Computed values

formula & space group & method & computed largest gap near EF [eV] & computed energy gap between occupied and unoccupied states [eV] \\
\hline
Al5B2N7 & R3m & PBE0 & 4.618 & 4.618 \\